{"compound": "the reaction CH2OH* → CH2* + OH* on Al-terminated NiAl(100)", "method": "rev-vdW-DF2", "r(C···O) of the scissile bond in the transition structure [Å]": 2.17, "imaginary frequency of the transition state (magnitude, rigid slab) [cm^-1]": 293, "net Bader charge of the adsorbate at the transition state [e]": -1.29, "zero-point vibrational energy correction to the forward reaction barrier [eV]": -0.12}
{"compound": "4H-SiC (P63mc) with Ti on 2.78% of the C sites (1.3×10²¹ cm⁻³)", "system": "periodic array of neutral dopants, site beside 4 Si (quasi-cubic), at the undoped r2SCAN lattice, site symmetry m, no spin-orbit coupling", "method": "TASK on r2SCAN geometries", "remark": "not checked against measurements", "number of free carriers each dopant contributes to the host bands": 0.00}
{"compound": "HCOOH* → HCO* + OH* on CO-precovered Ir(211) (9.1 CO/nm²)", "system": "slab cell with a surface area of 1.09 nm²", "method": "harmonic transition-state theory on RPBE//rev-vdW-DF2", "remark": "the reactant is unbound in this method, so this means little", "log10 of the forward rate coefficient in s⁻¹ at 200 °C": -2.4, "log10 of the forward rate coefficient in s⁻¹ at 300 °C": 0.3, "log10 of the forward rate coefficient in s⁻¹ at 400 °C": 2.2}
{"compound": "surface step MoOCl4* + SiCl3* → MoOCl3* + SiCl4* on the silicon-terminated (110) face of Mo5Si3", "method": "harmonic transition-state theory on r2SCAN+rVV10//rev-vdW-DF2", "remark": "the same calculation in rev-vdW-DF2 missed its lab check on barriers; the barrier may be too low, as DFT didn't follow the whole path; a much lower path may exist", "lg(kf/s⁻¹) at 200 °C, site-normalised, unit coverages": -3.0, "lg(kf/s⁻¹) at 300 °C, site-normalised, unit coverages": -0.3, "lg(kf/s⁻¹) at 400 °C, site-normalised, unit coverages": 1.6}
{"compound": "β-Si3N4(0001) with 6.0 NH2 and 6.0 NH per nm², after adding 2.7 HCl per nm²", "system": "one impact of a neutral 25 eV Ar atom, incident along the normal, on a line that passes 1.67 Å from Cl 1.9 Å above the top and 1.51 Å from H 0.5 Å above the top, slab at 0 K", "method": "r2SCAN molecular dynamics", "remark": "not checked against measurements; a longer run might end differently; one trajectory, not a mean", "number of broken bonds remaining in the slab": 0.00}
{"compound": "amorphous In-Zn-O with In:Zn = 1:1", "system": "O atom (bonded to 3 In and 1 Zn; 3.59 Å from the defect) at an O vacancy (charge +2; the missing O was bonded to 2 In and 2 Zn; nearest metals In at 2.4 Å, In at 2.7 Å, Zn at 2.7 Å, Zn at 2.7 Å and Zn at 2.7 Å)", "method": "r²SCAN", "remark": "such values missed their lab check; a learned potential made the glass", "C_Q (e²qQ/h) of ¹⁷O [MHz]": 0.97, "EFG tensor asymmetry": 0.49}
{"compound": "Sb on Si's site near the interface of SiO2 on the polar faces of 4H-SiC", "system": "1.3 Å into the 4H-SiC from interface 2, the C face, (000-1), of 4H-SiC against SiO2, at a site bonded to 4 C", "method": "HSE", "remark": "one site in one model; a metastable level; includes a wider rearrangement of the stack; not converged with the cell's size; this method missed its lab check", "thermodynamic transition level ε(0/-1) relative to the 4H-SiC valence band maximum [eV]": 0.85, "ε(0/-1) relative to the conduction band minimum of 4H-SiC, measured downward [eV]": 2.28, "Et − Ev (0/-1), a-SiO2 [eV]": 3.22, "depth of the (0/-1) defect level below the conduction band edge of amorphous SiO2 [eV]": 4.25}
{"compound": "dissociation of adsorbed SiH3Cl into adsorbed SiH3 and Cl on F-covered, Si-terminated tetragonal MoSi2(112) (16.9 F nm⁻²)", "system": "slab cell with a surface area of 1.24 nm²", "method": "r2SCAN+rVV10//rev-vdW-DF2", "remark": "not checked against measurements; the surface itself rearranges; the layer rearranges into a higher form than its reference, and a lower one may exist; the layer has a lower arrangement that the search missed; may include a further rebuilding of the surface", "reaction energy relative to isolated adsorbed species, without coadsorbate interactions [eV]": 1.11}
{"compound": "the reaction Ru(CH2CHCHCH2)(PhEt)* → Ru(cyclo[C(CH2CH2)CHCHCHCHCH])(CH2CHCHCH2)* + H* on Ru(10-15) precovered with 11.8 H per nm²", "system": "1.69 nm² cell, PhEt: ethylbenzene", "method": "RPBE//rev-vdW-DF2", "remark": "it binds differently on the clean surface", "coverage-induced shift of the transition-state energy from its clean-surface value, both relative to the gas phase [eV]": 2.17}
{"compound": "lead zirconate titanate 50/50 (Pb2ZrTiO6)", "space_group": "R3m", "system": "substitutional Mn on the Zr site (MnZr)", "method": "HSE", "remark": "this method missed its lab check on levels", "zero-phonon line for electron capture in charge state -1 [eV]": 2.02, "relaxation energy E_rel (electron capture, initial charge -1) [eV]": 1.70, "mean phonon energy of the q → q − 1 electron-capture transition with q = -1 [meV]": 61, "classical barrier for electron capture by multiphonon emission at a center of charge -1 [eV]": 0.01}
{"compound": "antipolar orthorhombic HfO2 (Pbca) with 12.5 cat.% Al, 6.25 cat.% Si and charge-compensating oxygen vacancies (3.12% of O sites)", "system": "relaxed lattice parameters and positions (zero stress), one Hf26Al4Si2O62 SQS, no configurational averaging", "method": "r2SCAN+rVV10", "mean qB(Al) [e]": 2.60, "mean qB(Hf) [e]": 2.72, "mean qB(Si) [e]": 3.30, "mean qB(O) [e]": -1.42}
{"compound": "Cl dopant at the O site of amorphous Ga-Zn-O with cation ratio Ga:Zn = 2:1", "system": "Fermi energy set to the CBM, with respect to ½Cl2 and ½O2", "method": "HISS", "remark": "a learned potential made the glass; not checked against measurements; some of its traps are shallow in r2SCAN, and may ionise in a larger cell", "formation energy spread (1σ) over sites at charge -1 [eV]": 0.58}
{"compound": "the gas-phase oxidative addition RhCl(PF3) + PH3 → RhH(PH2)Cl(PF3)", "method": "ωB97X-D3(BJ)", "remark": "a species has a lower, rearranged form", "charge on the rhodium centre in the product by Hirshfeld partitioning [e]": 0.24}
{"compound": "hydroxylated α-cristobalite SiO2(101) (single silanols, 4.9 OH/nm²)", "system": "reaction O-H* + SnMe4 → O-SnMe3* + CH4 (first ligand exchange), A_cell = 1.63 nm²", "method": "r2SCAN+rVV10", "remark": "not checked against measurements", "pre-reaction adsorption energy (negative = energetically favorable) [eV]": -0.50, "final-state energy with the by-product desorbed, referenced to the isolated reactants [eV]": -1.30, "reaction energy ΔEr before product desorption, referenced to the separated reactants [eV]": -1.46, "desorption energy of the gas-phase product [eV]": 0.17}
{"compound": "cleavage of SiHCl3* into SiCl3* and H* on the (100) face of Co/Si-terminated CoSi predosed with 3.2 Me-amd per square nanometre", "system": "1.56 nm² cell, Me-amd: N,N'-dimethylacetamidinate", "method": "harmonic transition-state theory on optB88-vdW//rev-vdW-DF2", "remark": "the same calculation in rev-vdW-DF2 missed its lab check on clean surfaces' barriers; the layer has a lower arrangement that the search missed; a lower path may have been missed; the saddle is mainly another motion than the bond's breaking; may be too fast, as any rise to the separated fragments isn't counted", "log10 of the forward rate coefficient in s⁻¹ at 200 °C": 4.3, "log10 of the forward rate coefficient in s⁻¹ at 300 °C": 5.5, "log10 of the forward rate coefficient in s⁻¹ at 400 °C": 6.3, "common logarithm of the reaction probability per surface collision from the gas phase at 300 °C, layer blocking not included": -4.5}
{"compound": "germanium (Ge)", "system": "substitutional Pt atom (PtGe), at the measured lattice, charge +1, spin 1/2, about C3v symmetry, nucleus: Ge with 4 Ge at 2.45 Å, 8.05 Å from the atom with the most spin, mean of 3 alike", "method": "PBEsol on HSE06 geometries", "remark": "sensitive to the k-mesh; rough, as it's sensitive to the k-mesh; the isotropic part lacks core polarization", "isotropic ⁷³Ge hyperfine constant [MHz]": -8.16, "⁷³Ge axial hyperfine parameter b (defined by A∥ = a + 2b) [MHz]": -0.24}
{"compound": "suspended 5-cation-layer-thick membrane cut parallel to the (011) plane of polar orthorhombic HfO2 (Pmn2_1)", "system": "indexed on a 3.4 × 5.1 × 3.8 Å cell, 1 HF adsorbed on each face per 43 Å² cell, faces labelled by the as-cut polarization", "method": "r2SCAN+rVV10", "remark": "not checked against measurements; the film left that phase as it relaxed, and what it became depends on the search", "average bond length in cation layer 1 from the positive polar surface [Å]": 2.112, "average bond length in cation layer 2 from the positive polar surface [Å]": 2.120, "average bond length in cation layer 3 from the positive polar surface [Å]": 2.119, "average bond length in cation layer 4 from the positive polar surface [Å]": 2.116, "average bond length in cation layer 5 from the positive polar surface [Å]": 2.109}
{"compound": "O vacancy close to the interface of a HfO2/SiO2 gate stack on Si0.5Ge0.5(001) biaxially strained to match Si", "system": "1.1 Å into the amorphous SiO2 from interface 1, the upper (001) face of Si0.5Ge0.5 against SiO2, total charge 0, reaction: Si-Si + H2O → Si-OH + H-Si", "method": "HSE", "remark": "one path at one site in one model; may include a change elsewhere in the stack; not checked against measurements", "relative energy of the initial state (zero: separated neutral site and H2O gas molecule) [eV]": -0.09, "ETS − E(site⁰) − E(H2O, gas) [eV]": 0.37, "energy of the reaction-path end point relative to the neutral site and H2O at infinite separation [eV]": -2.37}
{"compound": "Int-1 in the hydrolytic cleavage of the Si-N bond of the silicon nitride model SiF3-N(SiH3)2 by water in solution", "system": "6 further explicit waters, in pure water, associative path; at this point: adduct", "method": "ωB97M-V/SMD//B3LYP-D4", "WBI of the Si–N bond to the leaving group": 0.73, "IAO atomic charge at the Si centre [e]": 1.97, "leaving N atom charge (IAO) [e]": -1.33, "new-bond Si–O Wiberg index": 0.59}
{"compound": "bare GaN(10-10)", "system": "ordered monolayer of the alcohol C10H5F17O (R-OH → RO* + H*, R = 1H,1H,2H,2H-perfluorodecyl, H* on a surface anion), 3.04 molecules per nm², 1 per cell", "method": "rev-vdW-DF2", "remark": "not checked against measurements", "ΔE_rxn per molecule (vs uncoated surface + gas, negative if favourable) [eV]": -3.11, "reaction energy per unit area relative to the uncoated surface and gas-phase molecules (negative = favorable) [eV/nm²]": -9.4}
{"compound": "bare ZrN(100)", "system": "etch step *NH2 + *NH → *N + NH3(g) (NH3 forming from NH2 and a neighbouring NH; once the site has reacted with 3 HF), 1.36 nm² cell", "method": "RPBE//r2SCAN+rVV10", "remark": "not checked against measurements; a better way to the gas may need less; a higher saddle may lie on the way; its electronic state is in doubt; the initial surface may have a lower form; the saddle covers only a later part of the step", "effective activation energy Ea,eff (largest uphill climb from any state to a later one, desorption included) [eV]": 0.95}
{"compound": "breaking of the boron–oxygen bond of B(OH)2–OSi(OH)3, a molecular model of borosilicate glass, by the F⁻ anion in water", "system": "A-type (associative) path, +1 explicit H2O, 1 M etchant", "method": "PBE0-D3(BJ)/SMD//B3LYP-D4", "remark": "this method missed its lab check; with so few waters the barrier may be far off", "effective activation Gibbs energy at 25 °C (maximum rise above the lowest preceding minimum, reactants included) [kJ mol⁻¹]": 81.4, "common logarithm of the transition-state theory (TST) rate per bond per second in 1 molar etchant at 25 °C": -1.5}
{"compound": "β-gallia", "system": "substitutional Au on the Ga site (AuGa), 6-fold O-coordinated Ga site, mean distance 2.00 Å, total magnetic moment 1 μB for q = -1 and 0 μB for q = -2", "method": "DD-r2SCAN", "remark": "it has rearranged away from the named sites", "E(-2/-1) - E_VBM [eV]": 4.37, "E_CBM - E(-2/-1) [eV]": 1.17}
{"compound": "near-interface O dangling bond bonded to three Hf for a-HfO2 on 1L-WS2", "system": "1.8 Å into the amorphous HfO2 from interface 1, total charge 0, reaction: O-H + H′2 → O-H′ + HH′", "method": "RPBE", "remark": "one path at one site in one model; an end point may not be fully relaxed; not checked against measurements", "IS energy vs. isolated neutral passivated site + H2(g) [eV]": 0.43}
{"compound": "HfZrO4", "space_group": "Pc", "system": "Au on Hf's site, net spin 0 μB at charge -3 and 1 μB at charge -4", "method": "HSE", "remark": "it has rearranged away from the named sites; one charge is never the lowest (negative U); the host also self-traps holes; from an extrapolated curve; such barriers missed their lab check, and real ones can be far lower", "Marcus barrier for hole capture in charge state -4 [eV]": 2.30}
{"compound": "Sn-doped SrZrO3 perovskite (2 Sn replacing Zr per 8 f.u.)", "system": "stress-free P21/m structure, one SQS configuration", "method": "GGA-PBEsol", "remark": "not checked against measurements", "softest optical mode frequency at Γ (40 atoms per cell, LO-TO splitting not included) [cm^-1]": 69, "maximum zone-center optical frequency ω_max for the 40-atom cell excluding LO-TO splitting [cm^-1]": 774}
{"compound": "bare NiSi(010), in the setting Pnma, whose b is the shortest axis", "system": "C atom (bonded to O and Co, and to Ni of the surface; one of 2 alike) of intact adsorbed dicobalt hexacarbonyl tert-butylacetylene, coverage 0.44 per nm²", "method": "PBEsol ΔSCF on r2SCAN+rVV10 geometries", "remark": "its lab check passed, but had no case like this; the thin slab distorts; the surface is metastable, as it has a lower form; partly dissociated, with a bond stretched by over 18%; a bond of the surface opens", "EB(C 1s) (EF = 0, calibrated to one experimental line) [eV]": 285.80}
{"compound": "single Co adatom on Cu(111) with Ag in a quarter of its top layer", "method": "r2SCAN+rVV10", "remark": "this method missed its lab check on metal adatoms; the added element's arrangement is assumed", "ΔE_ads from the free atom (negative = exothermic) [eV]": -3.316}
{"compound": "monoclinic (P21/c) ZrO2 with Ho on 6.25% of the cation sites and compensating vacancies on 1.56% of the O sites", "system": "stress-free, one quasi-random Zr30Ho2O63 cell", "method": "r2SCAN+rVV10", "average clamped static dielectric constant": 19.3, "smallest principal component of the clamped static dielectric tensor": 16.3, "middle principal static relative permittivity at fixed strain": 20.0, "highest principal static k value at fixed strain": 21.6}
{"compound": "cubic yttrium(III) oxide", "space_group": "Ia-3", "system": "substitutional Ge on the Y site complexed with an O monovacancy (GeY–VO), charge -2, spin 1/2, on the Y site with 6 O at a mean 2.28 Å, about C1 symmetry, nucleus: O with 1 Ge at 1.93 Å and 3 Y at 2.23 to 2.34 Å, 1.93 Å from the atom with the most spin", "method": "HSE", "smallest-magnitude principal value of the ¹⁷O hyperfine tensor [MHz]": -0.61, "¹⁷O A-tensor eigenvalue of intermediate magnitude [MHz]": 1.46, "oxygen-17 hyperfine interaction tensor eigenvalue farthest from zero [MHz]": -23.4, "A_iso^core(¹⁷O) [MHz]": 5.67}
{"compound": "molybdenum hemicarbide (Mo2C)", "space_group": "Pbcn", "system": "vacancy-mediated migration of Hf, replacing molybdenum, paired with a molybdenum vacancy, with a < c < b", "method": "optB86b-vdW on r2SCAN geometries", "remark": "the same calculation in r2SCAN missed its lab check", "activation energy of diffusion at a fixed vacancy concentration [eV]": 2.58}
{"compound": "copper interstitial close to the amorphous SiO2/amorphous InGaZnO4 interface", "system": "0.2 Å from interface 2 in a-InGaZnO4, bonded to 4 O for q = +3 and to 2 O for q = +1", "method": "r²SCAN", "remark": "one site in one model; the glass itself may hold the carrier; not converged with the cell's size", "Et − Ev (+2/+1), a-InGaZnO4 [eV]": 1.27}